Computed values

We ran ωB97M-V/SMD//B3LYP-D4 on the first transition state in the aqueous oxidation of the Ge-S bond of GeH2(OH)-SGeH3 (a cluster model of GeS2) by H2O2 (3 further explicit waters, etchant at 1 mol/L, multistep oxidation; at this point: S-O forms and O-O breaks) (remark: probably too high, as this functional overestimates saddles with a long O-O bond) and found that its Ge-S WBO (bond to leaving group) is 0.83, its net atomic charge of the germanium centre from intrinsic atomic orbitals is 0.93 e and its intrinsic atomic orbital (IAO) charge of the departing sulfur is -0.24 e.